Simulation summary

According to r2SCAN+rVV10, hexagonal ScV2B6 in P6/mmm has an energy of formation of -0.86 eV per atom. According to PBEsol, orthorhombic Cr5Fe in Cmmm has an energy of formation of 0.06 eV per atom. At the LDA level, rhombohedral Ba2Au3 in R-3m (remark: doubtful: it includes the strain energy of another functional's geometry) shows an energy of formation of -0.64 eV per atom. According to SevenNet-0 (machine-learned potential), LiBa2AgP2 in P-6m2 has an energy of formation of -0.87 eV per atom. At the PET-MAD-S 1.6 (machine-learned potential) level, orthorhombic Lu6Zn4CdSi in Cmmm shows an energy of formation of -0.41 eV per atom. At the r2SCAN level, rhombohedral LuAl2CNO in R-3m shows an energy of formation of -1.81 eV per atom. According to SCAN+rVV10, Mg2HfAu2Ga2 in R-3m has an energy of formation of -0.61 eV per atom. At the mBEEF level, monoclinic Si2H8NO2P in P2_1/c (remark: doubtful: it includes the strain energy of another functional's geometry) shows an energy of formation of -0.55 eV per atom. According to MACE-MPA-0 (machine-learned potential), Mn2CrIr2CuGa2 in P-4m2 has an energy of formation of -0.24 eV per atom. At the LDA level, rhombohedral Ti2Mo3 in R-3m shows an energy of formation of -0.18 eV per atom. According to PBEsol, ErPdAs2 in P4/nmm (remark: not the ground state) has an energy of formation of -0.88 eV per atom. According to LDA, cubic ScIr2Hf in Fm-3m has an energy of formation of -0.95 eV per atom.